SrMgPF [Cmcm] was studied in r²SCAN, where its density equals 2.93 g/cm³, its energy above competing phases equals 233 meV/atom and its cohesive energy equals 4.02 eV/atom.